DFT results

BiMn2InO6 (R3) was studied in CHGNet 0.3.0 (machine-learned potential), where its arithmetic mean of the Voigt and Reuss shear moduli equals 31.46 GPa, its Hill-averaged Young's modulus equals 85.11 GPa, its c11 equals 163.4 GPa, its c12 equals 106.2 GPa, its c13 equals 65.29 GPa and its c33 equals 107.5 GPa.